[r2SCAN meta-GGA] orthorhombic Y2W3O12: upper limit of the phonon spectrum = 1019 cm⁻¹, first moment of the normalized phonon density of states = 366 cm⁻¹, Debye temperature θ_D from the average phonon frequency = 702 K, width of the widest forbidden frequency range between phonon bands = 466 cm⁻¹, ZPVE = 68.0 meV per atom, constant-volume specific heat (Cv, 298 K) = 0.347 kJ/(kg K)
[r2SCAN+U and HSE06] C-type FeP3O9: static k value = 7.0
[r2SCAN meta-GGA] arsenopyrite-type RuSbS: % change in a per 1% change in cell volume = 0.34, percent change in lattice parameter b per 1% change in volume = 0.31, % change in c per 1% change in cell volume = 0.34
[r2SCAN meta-GGA] Ag2Zn2TeO6 in C2/m: maximum polar LO phonon wavenumber = 691 cm⁻¹
[r2SCAN meta-GGA] rhombohedral CdZnSeS in R3m, #160, at 300 K: Λ_median of heat-carrying phonons = 130 nm, median group velocity of heat-carrying phonons = 2.1 km/s, median heat-carrier lifetime = 61 ps
[r2SCAN with spin–orbit coupling] rhombohedral Li2TaNbO6 in R3, #146, mobile electrons: thermoelectric power (TEP) at 600 K with doping of 1e+18 per cubic centimetre = -804 μV K⁻¹, thermoelectric power (TEP) at 600 K with doping of 1e+19 per cubic centimetre = -606 μV K⁻¹, thermoelectric power (TEP) at 600 K with doping of 1e+20 per cubic centimetre = -408 μV K⁻¹, thermoelectric power (TEP) at 600 K with doping of 1e+21 per cubic centimetre = -215 μV K⁻¹
[HSE06 with spin–orbit coupling] monoclinic NaSr2IO6 in P2_1/c, #14, mobile electrons: thermoelectric power (TEP) at 900 K with doping of 1e+18 per cubic centimetre = -570 μV K⁻¹, thermoelectric power (TEP) at 900 K with doping of 1e+19 per cubic centimetre = -373 μV K⁻¹, thermoelectric power (TEP) at 900 K with doping of 1e+20 per cubic centimetre = -186 μV K⁻¹, thermoelectric power (TEP) at 900 K with doping of 1e+21 per cubic centimetre = -55 μV K⁻¹
[r2SCAN+U] orthorhombic BaHoFe2O5 in Pmma, #51 (remark: has imaginary modes; without LO-TO splitting): highest Γ-point phonon frequency = 634 cm⁻¹